* Ru(CH₃)F₄* + H* → RuF₄* + CH₄* step on the (0001) surface of Ru: r2SCAN+rVV10//rev-vdW-DF2 (remark: the same calculation in rev-vdW-DF2 missed its lab check) E_act vs. separately adsorbed reactants 1.48 eV
* the reaction CH2CH(CH2)O* + O* → CH2CH(CH)O* + OH* on Mo(111): rev-vdW-DF2 (remark: this method missed its lab check) E_act vs. separately adsorbed reactants 1.30 eV